{"formula": "quartz (SiO2)", "sg": "P3221", "case": "interstitial Cu next to O-site N, charge -1, spin 1/2, about C1 symmetry, nucleus: Cu with 1 N at 1.90 Å, 1 Si at 2.31 Å and 1 O at 2.36 Å, part of the defect and with the most spin", "xc": "PBEsol on HSE06 geometries", "remark": "transition-metal guests' couplings missed their lab check; this charge is never the stable one", "isotropic ⁶³Cu hyperfine coupling a [MHz]": 2365, "axial ⁶³Cu hyperfine coupling b (A∥ = a + 2b) [MHz]": 42.4}
{"formula": "anatase TiO2", "sg": "I41/amd", "case": "Ti-site Cu, charge -1, spin 1, about D2d symmetry, nucleus: Cu with 6 O at 1.96 to 1.99 Å, part of the defect and with the most spin", "xc": "PBEsol on HSE06 geometries", "remark": "transition-metal guests' couplings missed their lab check; much of the isotropic part may be the PAW potential's error; the orbital term is left out, and may be large", "isotropic ⁶³Cu hyperfine coupling a [MHz]": -167}
{"formula": "HfZrO4", "sg": "Pc", "case": "Hf-site Cu, polar orthorhombic phase, Hf and Zr in alternate (001) planes, charge -1, spin 1, about C1 symmetry, nucleus: Cu with 5 O at 1.93 to 2.09 Å, part of the defect and with the most spin", "xc": "DD-PBE0 on HSE06 geometries", "remark": "transition-metal guests' couplings missed their lab check; much of the isotropic part may be the PAW potential's error; the orbital term is left out, and may be large", "isotropic ⁶³Cu hyperfine coupling a [MHz]": -272}
{"formula": "wurtzite ZnO", "case": "O vacancy defect next to Zn-site Cu, charge +2, spin 1/2, about Cs symmetry, nucleus: Cu with 3 O at 1.85 to 1.89 Å, part of the defect and with the most spin", "xc": "PBEsol on HSE06 geometries", "remark": "transition-metal guests' couplings missed their lab check; much of the isotropic part may be the PAW potential's error; the orbital term is left out, and may be large", "isotropic ⁶³Cu hyperfine coupling a [MHz]": -136}